a collision-limit estimate on CCSD(T)//PBE0-D3(BJ) with Lindemann falloff predicts that the gas-phase reaction RuCl4 → RuCl3 + Cl (remark: not checked against measurements; a ground state's spin is unsure; the program warned about an electronic state; the products need a change of spin) has a log10 of an upper bound on the rate constant in s⁻¹ at 300 °C, in 100 Pa of N2 of -5.9. a collision-limit estimate on CCSD(T)//PBE0-D3(BJ) with Lindemann falloff predicts that the gas-phase reaction Cu(Me-amd) → Cu + Me-amd (Me-amd: N,N'-dimethylacetamidinate) (remark: not checked against measurements; the program warned about an electronic state) has a log10 of an upper bound on the rate constant in s⁻¹ at 300 °C, in 100 Pa of N2 of -8.9. a collision-limit estimate on ωB97M-V//PBE0-D3(BJ) with Lindemann falloff predicts that the gas-phase reaction Ru(Me-amd)2(CO)2 → Ru(Me-amd)2(CO) + CO (Me-amd: N,N'-dimethylacetamidinate) (remark: not checked against measurements) has a log10 of an upper bound on the rate constant in s⁻¹ at 300 °C, in 100 Pa of N2 of 3.6. a collision-limit estimate on PBE0-D3(BJ) with Lindemann falloff gives the gas-phase reaction NbCp(CO)4 → Nb(CO)4 + Cp (remark: not checked against measurements) a log10 of an upper bound on the rate constant in s⁻¹ at 300 °C, in 100 Pa of N2 of -20.7.